β-HgS (F-43m), (211) surface
functional: r2SCAN
γ_surf: 0.23 J/m^2

TlLa(CO3)2 (C2/c), (001) surface
functional: r2SCAN+rVV10
γ_surf: 0.44 J/m^2

monoclinic U2C2Se (C2/c), (100) surface
functional: r2SCAN+rVV10
γ_surf: 1.32 J/m^2

TiO(SO4) (C2/c), (011) surface
functional: r2SCAN+rVV10
γ_surf: 0.78 J/m^2

monoclinic Fe4Rh3 (C2/m), (40-1) surface
functional: r2SCAN
γ_surf: 2.26 J/m^2

triclinic CeHf3O8 (P-1), (1-12) surface
functional: r2SCAN
γ_surf: 1.15 J/m^2

rhombohedral PbInTe2 (R-3m), (10-11) surface
functional: r2SCAN+rVV10
γ_surf: 0.38 J/m^2

2H-CuAlO2 (P63/mmc), (10-10) surface
functional: PBEsol
γ_surf: 1.08 J/m^2

tetragonal Ag2ZnGeSe4 (I-4), (101) surface
functional: r2SCAN+rVV10
remark: perhaps lowered by a distortion
γ_surf: 0.49 J/m^2

orthorhombic NbPdTe5 (Pnma), (001) surface
functional: r2SCAN+rVV10
γ_surf: 0.18 J/m^2

Lu2In (P63/mmc), (10-12) surface
functional: r2SCAN+rVV10
γ_surf: 1.39 J/m^2

orthorhombic ordered Sc0.5Al0.5N (Pmc2_1), (100) surface
functional: r2SCAN
γ_surf: 1.85 J/m^2

A15 Ta3Sb, (321) surface
functional: r2SCAN+rVV10
γ_surf: 2.45 J/m^2

P4O8 (C2/c), (100) surface
functional: r2SCAN+rVV10
γ_surf: 0.25 J/m^2

tetragonal SrCu9Si2 (I4_1/amd), (110) surface
functional: r2SCAN
γ_surf: 1.32 J/m^2

scheelite-type ZrSiO4, (001) surface
functional: r2SCAN
γ_surf: 1.15 J/m^2